Crystal  Symmetry  System  Functional  Remark  Result
MgRuGa  Amm2  -  DFT-LDA  -  density of states within about 0.2 eV of the Fermi energy 0.384 states/eV per atom
TiMoReS6  Cm  +2.4% uniaxial strain along [100]  rev-vdW-DF2  -  density of states within about 0.2 eV of the Fermi energy 0.211 states/eV per atom; ΔE vs. the undeformed cell 0.891 meV/atom; longitudinal stress in uniaxial tension (+) or compression (−) 0.690 GPa
Ag3CuLaSi2  Amm2, orthorhombic  (001) plane strained biaxially by +3%  r²SCAN  -  density of states within about 0.2 eV of the Fermi energy 0.343 states/eV per atom; direction-averaged in-plane stress σip (positive for tension) 3.173 GPa
Cr3Pd  Pm-3n  -  rSCAN  -  density of states within about 0.2 eV of the Fermi energy 1.349 states/eV per atom
TiSc2C2  C2/m, monoclinic  -  MGGAC  -  density of states within about 0.2 eV of the Fermi energy 0.202 states/eV per atom
AlMgAg2Sc4  R-3m, rhombohedral  uniaxial [11-20] strain of +2.25%, laterally clamped  GGA-PBEsol  -  density of states within about 0.2 eV of the Fermi energy 1.073 states/eV per atom; ΔE vs. the undeformed cell 4.105 meV/atom; longitudinal stress in uniaxial tension (+) or compression (−) 2.904 GPa
Rh5V4Nb  P4/mmm, tetragonal  -  DFT-LDA  -  density of states within about 0.2 eV of the Fermi energy 1.087 states/eV per atom
AgRbBr3  I4/m, tetragonal  +2% uniaxial strain parallel to [100]  r²SCAN  -  density of states within about 0.2 eV of the Fermi energy 0.212 states/eV per atom
ZnMn3Ca4  Pmm2, orthorhombic  at 3 GPa  DFT-LDA  -  density of states within about 0.2 eV of the Fermi energy 1.093 states/eV per atom; spin polarization near EF -46.19 %; largest single-site spin moment (m_max) 3.611 μB
Al3NiPt2  P-4m2, tetragonal  at 12 GPa  v2-sregTM  -  density of states within about 0.2 eV of the Fermi energy 0.468 states/eV per atom
YBaGe2  Cmcm, orthorhombic  -  GGA-PBEsol  -  density of states within about 0.2 eV of the Fermi energy 0.743 states/eV per atom
Ni3Pt  I4/mmm, tetragonal  -  r²SCAN+rVV10  -  density of states within about 0.2 eV of the Fermi energy 1.179 states/eV per atom; spin polarization near EF -77.58 %; largest single-site spin moment (m_max) 0.858 μB
Co5Y2P2  P4/mmm, tetragonal  (001) plane strained biaxially by +3%, remaining dimensions unchanged  r²SCAN  doubtful  density of states within about 0.2 eV of the Fermi energy 0.790 states/eV per atom; spin polarization near EF -26.41 %; largest single-site spin moment (m_max) 0.973 μB
Ir3PtCu  R3m  at 2.5 GPa  r²SCAN  -  density of states within about 0.2 eV of the Fermi energy 1.072 states/eV per atom
Bi3Ga3Au4  P3m1, trigonal  (0001) plane strained biaxially by -0.5%  r²SCAN  -  density of states within about 0.2 eV of the Fermi energy 0.398 states/eV per atom; ΔE vs. the undeformed cell 0.340 meV/atom; direction-averaged in-plane stress σip (positive for tension) -0.467 GPa
In4GeO3  I4/mmm  -  GGA-PBEsol  -  density of states within about 0.2 eV of the Fermi energy 0.317 states/eV per atom
Al3NiPd2Zr3  P-62m, hexagonal  -  GGA-PBEsol  -  density of states within about 0.2 eV of the Fermi energy 0.471 states/eV per atom
CuGeBiSe  R3m  -  OFR2  -  density of states within about 0.2 eV of the Fermi energy 0.123 states/eV per atom
TiN (titanium(III) nitride)  P-6m2, hexagonal  -  OFR2  -  density of states within about 0.2 eV of the Fermi energy 0.517 states/eV per atom; average Fermi velocity 2.895 10⁵ m/s; spin polarization near EF 43.04 %; largest single-site spin moment (m_max) 0.546 μB
MoW2O6  P-31m, trigonal  -  r²SCAN  doubtful: the average over energy may be far from the value at the Fermi level itself, and can even change the other way  density of states within about 0.2 eV of the Fermi energy 0.413 states/eV per atom
Hf3GeN  Cmcm  +0.8% biaxial strain in the (100) plane  r²SCAN  -  density of states within about 0.2 eV of the Fermi energy 0.371 states/eV per atom; ΔE vs. the undeformed cell 1.611 meV/atom; direction-averaged in-plane stress σip (positive for tension) 2.205 GPa
Co3Sc4  R-3m, rhombohedral  -  GGA-PBEsol  -  density of states within about 0.2 eV of the Fermi energy 0.584 states/eV per atom; polycrystalline shear modulus in the Voigt-Reuss-Hill approximation 40.26 GPa; Young's modulus (Voigt–Reuss–Hill average) 106.9 GPa; C11 158.0 GPa; C12 73.08 GPa; C13 84.56 GPa
Ni3CoFe3Mn  Imm2, orthorhombic  -  optPBE-vdW  -  density of states within about 0.2 eV of the Fermi energy 1.206 states/eV per atom; spin polarization near EF 27.18 %; largest single-site spin moment (m_max) 2.358 μB
Hg2Cd2SeTe3  R-3m, rhombohedral  -  r²SCAN  doubtful  density of states within about 0.2 eV of the Fermi energy 0.516 states/eV per atom